DFT results

With DFT-PBEsol, we obtain for monoclinic RuCo2NiAl4 in C2 a lattice parameter a of 5.765 Å, a b of 11.33 Å and a length of lattice vector c of 2.917 Å.

Calculations on a neutral v_Ba center in tetragonal BaRh2Zn2 in I4/mmm (supercell of 25 atoms) with DFT-PBEsol yield a mean outward relaxation of the nearest neighbours around the defect of -0.153 Å and a largest displacement magnitude among host-lattice atoms of 1.336 Å.

Calculations on In substituting for Ge (9-fold site) in Y5Ge3 in Fmmm (1 in 12) with HSE12s yield a density of states N(E) averaged over approximately E_F ± 0.4 eV of 0.739 states/eV per atom.

With DFT-HSE06, we obtain for a neutral S vacancy (next to 2 Cd and 3 Pb) in Pb3CdS4 in Imm2 (24-atom cell, from the pure elements) (remark: doubtful: it includes the strain energy of another functional's geometry) an energy of formation of 2.1 eV.

With DFT-HSE06, we obtain for a Te_Sb center (site 2 of 4) in monoclinic CdGa4Sb4Se in Cm (substituted fraction x = 1/12) a theoretical largest E_g near the Fermi energy of 0.579 eV and a theoretical highest occupied to lowest unoccupied eigenvalue gap of 0.000 eV.

With DFT-r2SCAN, we obtain for a neutral v_In center (site 2 of 2) in tetragonal In5Ga3Te8 in I4/mmm (supercell of 32 atoms) a density of states N(E) averaged over approximately E_F ± 0.4 eV of 0.370 states/eV per atom.

With BEEF-vdW, we obtain for the (110) facet of tetragonal MoNi2Zn in P4/mmm (9.3 Å thin film) (remark: doubtful: it includes the strain energy of another functional's geometry) a surface energy per unit area of 2.1 J/m².

Calculations on a Li_Ni center (site 3 of 3) in monoclinic Fe4Pt2Pd5Ni5 in Cm (10% Li substitution) with DFT-PBEsol yield a lattice parameter a of 10.45 Å, a b of 7.480 Å, a length of lattice vector c of 5.229 Å, a mean distance between the dopant and its 12 nearest neighbours of 2.613 Å and a change in cell volume per atom of 0.369 %.

With DFT-PBEsol, we obtain for the (0001) surface of D024 ZrPd3 in P63/mmc (11.5 Å film) a work function φ of 4.8 eV.

With DFT-HSE06, we obtain for a Bi_Sn center in monoclinic Sr2CaSnTe4 in P2/m (substituted fraction x = 1/4) a theoretical largest E_g near the Fermi energy of 1.843 eV and a theoretical highest occupied to lowest unoccupied eigenvalue gap of 0.000 eV.

With DFT-r2SCAN, we obtain for orthorhombic BaAu2SiSe4 in I222 a theoretical minimum vertical band gap of 1.390 eV.

With r2SCAN+SOC, we obtain for the (11-20) surface of LaZnSi in P-6m2 (10.4 Å film) a work function φ of 3.5 eV.